{"formula": "alpha-Si3N4", "case": "-2.4% equibiaxial strain in (0001)", "xc": "GGA-PBEsol", "εzz (z normal to the (0001) plane) [%]": 1.508}
{"formula": "HfWSi4", "sg": "F222", "xc": "GGA-PBE", "formation energy from the elements [eV/atom]": -0.36}
{"formula": "Pb3ZrTi2O9", "sg": "P4mm", "xc": "LDA", "cell volume per atom [Å3/atom]": 12.7}
{"formula": "Sr2TiTaO6", "sg": "I4/m", "xc": "GGA-PBEsol", "formation energy from the elements [eV/atom]": -3.19}
{"formula": "L10 TiRh", "case": "(001) biaxial strain, ε∥ = +3.6%, ε⊥ = 0", "xc": "rSCAN", "mean density of states in a window of roughly ±0.2 eV centred on EF [states/eV per atom]": 1.243, "mean carrier speed at the Fermi energy [10⁵ m/s]": 3.440}
{"formula": "Hf3W3Si2C4", "sg": "P3m1", "xc": "GGA-PBE", "mean density of states in a window of roughly ±0.4 eV centred on EF [states/eV per atom]": 0.443}
{"formula": "CsRbLi4Cl6", "sg": "C2/m", "case": "(001) biaxial strain, ε∥ = +1%, ε⊥ = 0", "xc": "GGA-PBE", "nearest-neighbor distance averaged over all atoms [angstrom]": 2.598, "smallest first-neighbour distance of rubidium [angstrom]": 3.451, "maximum first-shell bond length around rubidium [angstrom]": 4.473}
{"formula": "Al6NP3Sb2", "sg": "P3m1", "case": "at 3 GPa", "xc": "SCAN", "mean density of states in a window of roughly ±0.4 eV centred on EF [states/eV per atom]": 0.088}
{"formula": "Zr2CSi", "sg": "R-3m", "case": "pressure: 2 GPa", "xc": "MACE-MPA-0 (machine-learned potential)", "cell volume per atom [Å3/atom]": 16.0}
{"formula": "As2SeS2", "case": "sheet, +2% biaxial strain in its plane", "xc": "GGA-PBE", "conduction band minimum below the vacuum level [eV]": 3.76}
{"formula": "Ge5S2Se2Te", "sg": "R-3m", "xc": "PET-OMat-S (machine-learned potential)", "cell volume per atom [Å3/atom]": 22.5}
{"formula": "In2GaAlO6", "sg": "Cm", "xc": "LDA", "reciprocal of the direction-averaged inverse hole effective mass [m_0]": 2.629}